Simulation summary

At the DFT-PBEsol level, the (0001) TaAlSi surface (P3_212, No. 153) (9.0 Å film) shows a WF of 4.1 eV.
Measurements on bulk In0.5Ga0.5P (alloy, F-43m) find a band gap of 1.9 eV (298 K, direct, random alloy (disordered Ga/In)). According to DFT-HSE06, the (110) ordered In0.5Ga0.5P surface (Pmc2_1, No. 26) (10.3 Å film) has a calculated band-gap energy of 2.1 eV.
At the N12 level, HfTaMnAu9 (I4/mmm, No. 139) (remark: doubtful: it includes the strain energy of another functional's geometry) shows a ΔH_mix relative to Hf2MnAu9 (P4/mmm) and Ta2MnAu9 (P4/mmm) of -2.193 meV atom⁻¹.
At the DFT-r2SCAN level, the (11-20) LiLa2TaO6 surface (R-3, No. 148) (8.5 Å film) (remark: doubtful: it includes the strain energy of another functional's geometry) shows a surface energy γ of 1.1 J/m^2.
According to DFT-HSE06, Cu substituting for Pd (next to 7 Ga, 1 Hf and 6 Pd) in HfPd3Ga2 (P-3m1) (1 in 18) has a density of states within about 0.4 eV of the Fermi energy of 0.350 states/eV per atom.
According to DFT-r2SCAN, Au12Ge (Im-3, No. 204) has a V/N of 18 Å^3/atom.
According to PBEsol+DMFT, L12 FePt3 (Pm-3m, No. 221) (remark: not the ground state) has a largest long-lived d-shell local moment in the paramagnetic state of 2.893 μ_B and a highest instantaneous on-site magnetic moment of the d electrons of 3.039 μ_B.
According to HSE06+D3(BJ), HfTaS2Se2 (P3m1, No. 156) has a density of states within about 0.4 eV of the Fermi energy of 0.288 states/eV per atom.